Calculated properties

Within r²SCAN+rVV10, the reaction Sn* + 4 F* + 3 C2H6(g) → Sn vacancy + SnF(C2H5)3(g) + 3 HF(g) at a top Sn atom (originally bonded to 5 O and 1 F) on surface-fluorinated rutile-type SnO2(110) with an areal F density of 9.3 nm⁻² (lateral cell area of 1.29 nm²) (remark: this method missed its lab check on which materials etch; sensitive to the slab's thickness) is found to have an overall reaction energy per removed atom of 8.19 eV.
Within LAK on r²SCAN geometries, an O atom (bonded to 2 In and 1 Ga; 2.85 Å from the defect) at an O vacancy holding one H (charge -1; as H on metal; the missing O was bonded to 2 In and 1 Ga; nearest metals In at 1.9 Å, In at 1.9 Å, Ga at 1.9 Å, In at 3.3 Å and Ga at 3.5 Å) in amorphous InGaO_x (In/Ga = 1/2) (remark: such values missed their lab check; a learned potential made the glass; metals trap two of the electrons, and in HSE06 such forms are almost never as stable as charge +1) is found to have a ¹⁷O quadrupolar coupling constant C_Q of 5.69 MHz.
The etch step (*Ge)2(*GeH)Si(OH) + H2O(g) → (*Ge)2Si(OH)2 + *GeH2 (H2O breaking the Si-Ge dimer bond) on Si0.5Ge0.5(100)-(2×1), with one H on each dimer atom (at the Si that starts bonded to O at 1.66, Ge at 2.39, Ge at 2.39 and Ge at 2.46 Å, whose 2.46 Å bond breaks, 1.22 nm² cell) was studied in transition-state theory on r²SCAN+rVV10 (remark: this method missed its lab check on barriers; one random arrangement of the alloy), where its log10 of the elementary-step rate constant in s⁻¹ from the adsorbed state at T = 25 °C equals -8.4, its log10 of the elementary-step rate constant in s⁻¹ from the adsorbed state at T = 250 °C equals 0.2 and its log10 of the elementary-step rate constant in s⁻¹ from the adsorbed state at T = 600 °C equals 4.8.
Within r²SCAN+rVV10, a top Zr atom (originally bonded to 6 F; already out on the surface, 6.4 Å from its lattice site) carrying 2 Me2amd (the surface has 2 F fewer; Me2amd = N,N'-dimethylacetamidinate) on fluorinated monoclinic ZrO2(-111), with 18.0 F per nm² (in a rebuilt form of the surface, 1.33 nm² cell) (remark: includes a rearrangement of the surface; the surface has many rebuilt forms, and lower ones may exist; the surface is metastable, as it has a lower form) is found to have a Bader partial charge on the zirconium atom of 2.65 e, a Q_Bader(ligands, total) of -0.93 e, an outward relaxation of the Zr atom of -0.11 angstrom, a bond length from the Zr atom to its nearest bonded surface atom of 2.12 angstrom and a number of bonds anchoring the zirconium atom to the surface that remain of 3.
Ga impurity at the fcc-Cu Σ13(320)[001] STGB (Γ = 1/0.69 atoms/nm²) was studied in DFT (PBEsol) (remark: only its sign in r2SCAN was checked against measurements), where its Rice-Wang change in cleavage work per impurity atom (negative when embrittling), impurity at its minimum-energy site on either cleaved surface equals -0.29 eV.
Interstitial Pt in cubic La2O3 (Ia-3) was studied in DD-RSH-CAM (remark: a lower state may be missing; the carriers may be the host's own; a charge may not be stable; a further charge may be stable; this method missed its lab check), where its most positive stable charge state equals 5 e.
the gas-phase ligand exchange Ti(N(CH3)2)4 + AlI3 → Ti(N(CH3)2)3I + Al(N(CH3)2)I2 was studied in r²SCAN-D4//ωB97X-D3(BJ) (remark: not checked against measurements), where its ΔH_r(T = 298 K) equals -62.6 kJ/mol.
Within LDA on r²SCAN+rVV10 geometries, a shorted capacitor of polar (Pca21) Hf0.5Zr0.5O2 (001) between W(110) electrodes (8 cation planes thick, ordered alloy, bcc W strained to fit the film, abrupt single-domain model, polarization counted from cubic fluorite, with Hf in place of all the outermost cations at its top interface, polarized toward the top interface) (remark: not checked against measurements) is found to have a normal component of the electric field within the film (negative if directed against the polarisation) of 2.3 MV/cm.
Within r2SCAN meta-GGA, the (Ga_{As} + O_{As}) complex in zincblende gallium arsenide (charge +1, C1 symmetry, local vibrational mode: the 2nd highest of 2) (remark: the ground state's spin is unsure; a nearby empty level may soften the modes too much; the cell may be too small) is found to have a mode frequency (harmonic) of 408 cm^-1, a harmonic mode frequency ω (64-site supercell, Brillouin zone sampled at one point) of 407 cm^-1 and a harmonic vibrational frequency with ¹⁸O substituted for ¹⁶O at the defect O atom of 386 cm^-1.
CH3CH(CH3)OH* → CH3C(CH3)OH* + H*, Ir(111), 2.5 Me-amd nm⁻² precoverage (1.61 nm² cell, Me-amd: N,N'-dimethylacetamidinate) was studied in r²SCAN+rVV10//rev-vdW-DF2 (remark: the same calculation in rev-vdW-DF2 missed its lab check on clean surfaces' barriers; it binds differently on the clean surface; the clean surface's cell may differ in width), where its change in apparent activation energy relative to the clean surface, both measured from the gas phase equals 0.27 eV.
Within r²SCAN+rVV10, Sc-doped polar orthorhombic HfO2 (Pca2₁) with Sc on 6.25% of cation sites and charge-compensating vacancies on 1.56% of O sites (coherent with the (111) plane of the polar phase at +3% biaxial strain, in its own most stable orientation, one SQS supercell (Hf30Sc2O63)) (remark: not checked against measurements) is found to have a relative energy with respect to the ferroelectric Pca2_1 film of 0.0 meV per formula unit.
Within r2SCAN meta-GGA, the 108 O atoms in amorphous InGaO_x (In/Ga = 2/1) (quenched, defect-free, sample ID 3) (remark: not checked against measurements; a learned potential made the glass) is found to have an average initial-state O 1s binding energy shift of the 3 atoms coordinated by 3 Ga, relative to the average over all O atoms of 0.63 eV, a mean O 1s core-level binding-energy shift in the initial-state approximation for the 31 sites coordinated by 2 In and 1 Ga, referenced to the mean of all O sites of -0.16 eV, a mean O 1s core-level binding-energy shift in the initial-state approximation for the 6 sites coordinated by 2 In and 2 Ga, referenced to the mean of all O sites of 0.40 eV, an average initial-state O 1s binding energy shift of the 7 atoms coordinated by 3 In, relative to the average over all O atoms of -0.42 eV, a mean O 1s core-level binding-energy shift in the initial-state approximation for the 31 sites coordinated by 3 In and 1 Ga, referenced to the mean of all O sites of 0.05 eV and an average initial-state O 1s binding energy shift of the 16 atoms coordinated by 4 In, relative to the average over all O atoms of 0.01 eV.
Within r²SCAN molecular dynamics, one impact of a neutral 50 eV Ar atom on bare MgO(100) (incident along the normal, on a line that passes 1.09 Å from O at the top and 1.11 Å from Mg at the top, slab at 0 K, depths below the host's highest atom, negative above it) (remark: one trajectory, not a mean) is found to have an instantaneous separation r between the projectile and its nearest neighbour at 0.8 fs of 4.02 angstrom, an instantaneous separation r between the projectile and its nearest neighbour at 5 fs of 3.40 angstrom, an instantaneous separation r between the projectile and its nearest neighbour at 9.2 fs of 2.79 angstrom, an instantaneous separation r between the projectile and its nearest neighbour at 13.4 fs of 2.22 angstrom, an instantaneous separation r between the projectile and its nearest neighbour at 17.8 fs of 1.74 angstrom and an instantaneous separation r between the projectile and its nearest neighbour at 21.9 fs of 1.52 angstrom.
Within binary-encounter-Bethe (BEB) theory on Hartree-Fock orbitals with an ωB97M-V threshold, gaseous NbCl5(py) (name: pentachloro(pyridine)niobium) (remark: not checked against measurements) is found to have a total ionization cross section at an incident electron energy of 100 eV of 29.0 Å², a total ionization cross section at an incident electron energy of 200 eV of 23.0 Å², a total ionization cross section at an incident electron energy of 500 eV of 13.4 Å² and a total ionization cross section at an incident electron energy of 1000 eV of 8.14 Å².
The band of the symmetric Si-N stretch of NH bonded to two Si (mixed with the skeletal bend at Si bonded to C, N and two O; antisymmetric Si-O stretch of O bonded to C and Si; the higher in wavenumber of 2 such; one mode per cell) at the reacting site after the step N-H* + Si(nPr)(OMe)3 → N-Si(nPr)(OMe)2* + MeOH on β-Si3N4(0001) with NH2 and NH coverages of 6.0 and 6.0 nm⁻² (lateral cell size 1.5 nm²) was studied in DFT (PBEsol) (remark: not checked against measurements; the product may have lower forms), where its IR intensity per cell with the field normal to the surface equals 0.7 km/mol.
SiI2* → SiI* + I* on the Si-terminated Mo5Si3(110) surface was studied in r²SCAN+rVV10//rev-vdW-DF2 (remark: not checked against measurements), where its reaction energy at infinite separation of the adsorbed species equals -0.70 eV.
Within DFT (PBEsol), adsorbed atomic O on the (110) surface of NiAl (Pm-3m) (unreconstructed, with the step along [1-11], on the vicinal (5 4 -1) surface with terraces 10.5 Å wide, one O per 9.9 Å of step, with O at the step, bonded to 1 Al of the terrace, 1 Ni of the terrace and 1 Ni of the step's foot) (remark: not checked against measurements; on a coarse k-mesh; may be a saddle) is found to have an E − E(most stable step site) of 1.13 eV.
ferroelectric orthorhombic (Pca2_1) HfO2 with 3.12% uncompensated oxygen vacancies (per O site) (Hf32O62 supercell of a (001) film at -2% biaxial strain, uniform switching path through Pbcm with oxygen crossing the cation planes) was studied in DFT (PBEsol) (remark: not checked against measurements), where its polarisation switching barrier equals 133.2 meV per formula unit, its ΔE between final and initial polarization states, E_final − E_initial, with dopants kept on their original sites equals 0.0 meV per formula unit and its ½ΔP on switching, c-axis component equals 66.0 μC/cm2.
Within ωB97M-V/C-PCM//B3LYP-D4, the aqueous cleavage of the Si-N bond of SiH(OH)2-NHSiH3 (a cluster model of silicon nitride) by H2F3⁻ (3 further explicit waters, etchant at 1 mol/L, associative path) (remark: this method missed its lab check) is found to have a reactant-complex free energy at 25 °C, referenced to the free reactants of 19.2 kJ/mol, a free energy of TS1 (Si–F formation with H transfer) relative to the isolated reactants at 25 °C of 53.3 kJ/mol, a Gibbs free energy change for forming the intermediate adduct from the separated reactants at 25 °C of -3.4 kJ/mol and a ΔG of the product complex vs. separated reactants (25 °C) of -24.4 kJ/mol.
the reaction CHCN* → CH* + CN* on Hf/N-terminated HfN(100) was studied in r²SCAN+rVV10//rev-vdW-DF2 (remark: not checked against measurements), where its reaction energy at infinite separation of the adsorbed species equals 1.32 eV.
The (Ti_{In} + Zn_{In}) complex in bixbyite indium oxide (charge +1, spin 1/2, on the In site with 6 O at a mean 2.19 Å and the In site with 6 O at a mean 2.19 Å, about C1 symmetry, nucleus: O with 3 In at 2.16 to 2.26 Å, with the most spin) was studied in HSE06 hybrid DFT (remark: a lower, rearranged state exists), where its ¹⁷O Fermi contact term equals -47.6 MHz, its A_dip(¹⁷O) (A∥ = A_iso + 2A_dip) equals -123 MHz, its e²qQ/h for ¹⁷O equals -13.0 MHz, its η_Q equals 0.06, its Voronoi spin population of the atom equals 0.826 electrons and its site-projected net spin of s character (PAW sphere) equals 0.012 electrons.
Within PW6B95-D3(BJ)//ωB97X-D3(BJ), the gas-phase reaction MoCp2 + SiH(OSiH3)3 → MoH(Si(OSiH3)3)Cp2 (second reactant: a molecular model of a hydride; surface modeled: silica) (remark: not checked against measurements; spin-contaminated) is found to have a H(TS) − H(separated reactants) at 298 K on the singlet (S = 0) surface of 4.6 kJ/mol.
The reaction HF(g) → HF(surface, split or whole) on clean adatom/rest-atom reconstructed Si(111)-(2×2) after uptake of 2.0 HF/nm² (lateral cell area of 1.53 nm²) was studied in HSE06//r²SCAN+rVV10 (remark: r2SCAN+rVV10 missed its lab check on metals; a rebuilt layer, which a real surface needn't reach), where its integral reaction energy at this coverage, averaged from zero coverage equals -3.19 eV and its interval-averaged reaction energy (coverage from 0.7/nm² to the current coverage) equals -3.21 eV.
Within DD-PBE0 on HSE06 geometries, the (Nb_{Zr} + Sr_{Zr}) complex in monoclinic zirconia (charge -2, spin 1/2, about C1 symmetry, nucleus: Zr with 7 O at 1.99 to 2.31 Å, 3.92 Å from the atom with the most spin) (remark: hardly checked against measurements for such a metal; the isotropic part lacks core polarization) is found to have a Zr-91 spin-dipolar hyperfine constant A_dip (A∥ = A_iso + 2A_dip) of 0.78 MHz.